LaSSbZn (space group No. 166) by MACE-MPA-0 (machine-learned potential) => elastic constant C44 12.35 GPa, ν (Hill average) 0.356, polycrystalline longitudinal sound velocity 3.658 km/s, polycrystalline shear wave velocity 1.730 km/s, Debye characteristic temperature from elastic data 193.3 K
InLu2NSc (space group No. 123) by PET-OMat-S (machine-learned potential) => elastic constant C44 80.92 GPa, ν (Hill average) 0.194, polycrystalline longitudinal sound velocity 4.710 km/s, polycrystalline shear wave velocity 2.903 km/s, Debye characteristic temperature from elastic data 353.1 K
MoSe6SnZr (space group No. 149) by r²SCAN+rVV10 => elastic constant C44 14.94 GPa, ν (Hill average) 0.256
Cl2HfSe (space group No. 160) by DFT (PBEsol) (remark: doubtful: the cell is unstable against strain in DFT) => elastic constant C44 31.13 GPa, ν (Hill average) 0.355, polycrystalline longitudinal sound velocity 4.074 km/s, polycrystalline shear wave velocity 1.931 km/s, Debye characteristic temperature from elastic data 239.8 K